PBEsol on rescaled r2SCAN geometries gives the Si-H pair (Si on Mo's site and interstitial H) in Mo (space group Im-3m) (108-site supercell) (remark: not checked against measurements; only an order of magnitude, with no vibrational entropy) an equilibrium log₁₀[c$_{pair}$/(c$_{1}$ c$_{2}$)] in dilute solution at 100 °C (c$_{1}$ and c$_{2}$ for unpaired atoms, all concentrations per host atom) of 1.6 and an equilibrium log₁₀[c$_{pair}$/(c$_{1}$ c$_{2}$)] in dilute solution at 400 °C (c$_{1}$ and c$_{2}$ for unpaired atoms, all concentrations per host atom) of 1.4.